Cd3In2S6 [R3], (11-23) surface / r2SCAN+rVV10 / E_surf: 0.62 J/m2
hexagonal Ni12Li2Si7 [P-6, No. 174], (10-10) slab, nonmagnetic calculation / DFT-r2SCAN / E_surf: 1.79 J/m2
trigonal PdCs2C2 [P-3m1, No. 164], (11-20) slab / DFT-r2SCAN / E_surf: 0.31 J/m2
Ag2Au3Zn3 [Immm], (001) surface / DFT-PBEsol / E_surf: 1.17 J/m2
tetragonal SnGa4Sb2Se [I-4, No. 82], (100) slab / DFT-r2SCAN / E_surf: 0.61 J/m2
YMoN3 [C2/c], (110) surface / r2SCAN+rVV10 / E_surf: 1.29 J/m2
tetragonal AlV6Ge [P4/mmm, No. 123], (113) slab / DFT-r2SCAN / E_surf: 2.30 J/m2
hexagonal Ti4SiN3 [P63/mmc, No. 194], (20-23) slab / DFT-r2SCAN / E_surf: 1.98 J/m2
rhombohedral nickel stannate (NiSnO3) [R-3, No. 148], (0001) slab / r2SCAN+U / E_surf: 1.00 J/m2
Y4ZnGa3 [Imm2], (001) surface / DFT-r2SCAN / E_surf: 0.88 J/m2
rhombohedral Mo3V3Si2 [R32, No. 155], (01-11) slab / DFT-r2SCAN / E_surf: 3.11 J/m2
Rb3Ga2As2 [Immm], (001) surface / r2SCAN+rVV10 / E_surf: 0.24 J/m2
orthorhombic Ti2SrO5 [Cmcm, No. 63], (113) slab / DFT-r2SCAN / E_surf: 0.79 J/m2
orthorhombic Ta3AlO9 [Pmc21, No. 26], (210) slab / DFT-r2SCAN / E_surf: 0.90 J/m2
tetragonal GaNdSrO4 [I4mm, No. 107], (100) slab / DFT-r2SCAN / E_surf: 1.24 J/m2
ZnAlPS [Pmm2], (101) surface / r2SCAN+rVV10 (remark: may be polar) / E_surf: 1.09 J/m2
orthorhombic In9Ag4Y11 [Cmmm, No. 65], (210) slab / DFT-r2SCAN / E_surf: 1.19 J/m2
InS [I4/mmm], (101) surface / DFT-r2SCAN / E_surf: 0.29 J/m2
orthorhombic Cd3Cs2Te4 [Ibam, No. 72], (001) slab / r2SCAN+rVV10 / E_surf: 0.29 J/m2
orthorhombic NbHf4Ge4 [Pnma, No. 62], (031) slab / DFT-r2SCAN / E_surf: 1.88 J/m2
trigonal Sn4SrO9 [P321, No. 150], (01-11) slab / DFT-r2SCAN (remark: perhaps lowered by a distortion) / E_surf: 0.98 J/m2
orthorhombic lithium antimonate (LiSbO3) [Pnna, No. 52], (011) slab / DFT-r2SCAN / E_surf: 1.13 J/m2
orthorhombic Te2SO7 [Pmn21, No. 31], (010) slab / r2SCAN+rVV10 / E_surf: 0.38 J/m2
orthorhombic La3SbO7 [Cmcm, No. 63], (101) slab / DFT-r2SCAN / E_surf: 0.98 J/m2
trigonal Mn2BiO6 [P-31m, No. 162], (10-11) slab / DFT-r2SCAN / E_surf: 0.77 J/m2
cubic SnRh2Mg [Fm-3m, No. 225], (331) slab / DFT-r2SCAN / E_surf: 1.55 J/m2
rhombohedral Ni2Fe3 [R-3m, No. 166], (01-15) slab / DFT-r2SCAN / E_surf: 2.12 J/m2
tetragonal AlFe4 [I4/m, No. 87], (100) slab / DFT-r2SCAN / E_surf: 2.20 J/m2
AgCuZnSnSe4 [I-4], (101) surface / r2SCAN+rVV10 / E_surf: 0.48 J/m2
orthorhombic TlCaSr [Pnma, No. 62], (201) slab / DFT-PBEsol / E_surf: 0.60 J/m2
tetragonal ordered Mg0.5Zn0.5SiP2 [I-4, No. 82], (100) slab / DFT-r2SCAN / E_surf: 1.07 J/m2
rhombohedral Cr3AlMg2S8 [R-3m, No. 166], (02-21) slab / DFT-r2SCAN (remark: may be polar) / E_surf: 0.91 J/m2